{"formula": "HfN3NbZr (010) surface", "sg": "Imm2", "case": "slab thickness = 9.0 Å", "xc": "r²SCAN", "remark": "doubtful", "D(E) averaged from about 0.2 eV below to about 0.2 eV above EF [states/eV per atom]": 0.301}